Calculated properties

Bi2Mg2Ba in P-3m1, trigonal by r²SCAN+SOC -> hole-band spin splitting 0.00 meV, spin-splitting parameter α of the valence band 0.00 eV Å, spin splitting of the conduction band 0.00 meV, coefficient α of the linear-in-k spin splitting in the conduction band 0.00 eV Å
C12H13N3O3 in P-1, triclinic by r²SCAN+SOC -> hole-band spin splitting 0.00 meV, spin-splitting parameter α of the valence band 0.00 eV Å, spin splitting of the conduction band 0.00 meV, coefficient α of the linear-in-k spin splitting in the conduction band 0.00 eV Å
Nb3In2F9 in C2/m, monoclinic by r²SCAN+SOC -> hole-band spin splitting 0.00 meV, spin-splitting parameter α of the valence band 0.00 eV Å, spin splitting of the conduction band 0.00 meV, coefficient α of the linear-in-k spin splitting in the conduction band 0.00 eV Å
NbCa2N3 in C2/c, monoclinic by r²SCAN+SOC -> hole-band spin splitting 0.00 meV, spin-splitting parameter α of the valence band 0.00 eV Å, spin splitting of the conduction band 0.00 meV, coefficient α of the linear-in-k spin splitting in the conduction band 0.00 eV Å
NaPbCl3 in Cmcm by r²SCAN+SOC -> hole-band spin splitting 0.00 meV, spin-splitting parameter α of the valence band 0.00 eV Å, spin splitting of the conduction band 0.00 meV, coefficient α of the linear-in-k spin splitting in the conduction band 0.00 eV Å
SbS2 in P21, monoclinic by r²SCAN+SOC -> hole-band spin splitting 2 meV, spin splitting of the conduction band 39 meV
LiCuF2 in R-3m by r²SCAN+SOC -> hole-band spin splitting 0.00 meV, spin-splitting parameter α of the valence band 0.00 eV Å, spin splitting of the conduction band 0.00 meV, coefficient α of the linear-in-k spin splitting in the conduction band 0.00 eV Å
InBa2SbS5 in Cmc21, orthorhombic by r²SCAN+SOC -> hole-band spin splitting 1 meV, spin splitting of the conduction band 0.00 meV
CdICl2 in P-1 by r²SCAN+SOC -> hole-band spin splitting 0.00 meV, spin-splitting parameter α of the valence band 0.00 eV Å, spin splitting of the conduction band 0.00 meV, coefficient α of the linear-in-k spin splitting in the conduction band 0.00 eV Å
RuAg2O2F4 in C2/m, monoclinic by r²SCAN+SOC -> hole-band spin splitting 0.00 meV, spin-splitting parameter α of the valence band 0.00 eV Å, spin splitting of the conduction band 0.00 meV, coefficient α of the linear-in-k spin splitting in the conduction band 0.00 eV Å
KLiYF5 in P21/c by r²SCAN+SOC -> hole-band spin splitting 0.00 meV, spin-splitting parameter α of the valence band 0.00 eV Å, spin splitting of the conduction band 0.00 meV, coefficient α of the linear-in-k spin splitting in the conduction band 0.00 eV Å
CeLi2PN in I4/mcm, tetragonal by r²SCAN+SOC -> hole-band spin splitting 0.00 meV, spin-splitting parameter α of the valence band 0.00 eV Å, spin splitting of the conduction band 0.00 meV, coefficient α of the linear-in-k spin splitting in the conduction band 0.00 eV Å
RaAgBr3 in C2/m by r²SCAN+SOC -> hole-band spin splitting 0.00 meV, spin-splitting parameter α of the valence band 0.00 eV Å, spin splitting of the conduction band 0.00 meV, coefficient α of the linear-in-k spin splitting in the conduction band 0.00 eV Å
cristobalite-He II (HeSiO2) by r²SCAN+SOC -> hole-band spin splitting 0.00 meV, spin-splitting parameter α of the valence band 0.00 eV Å, spin splitting of the conduction band 0.00 meV, coefficient α of the linear-in-k spin splitting in the conduction band 0.00 eV Å
La2P3N7 in C2/c by r²SCAN+SOC -> hole-band spin splitting 0.00 meV, spin-splitting parameter α of the valence band 0.00 eV Å, spin splitting of the conduction band 0.00 meV, coefficient α of the linear-in-k spin splitting in the conduction band 0.00 eV Å
Zn4KAs3 in R-3m, rhombohedral by r²SCAN+SOC -> hole-band spin splitting 0.00 meV, spin-splitting parameter α of the valence band 0.00 eV Å, spin splitting of the conduction band 0.00 meV, coefficient α of the linear-in-k spin splitting in the conduction band 0.00 eV Å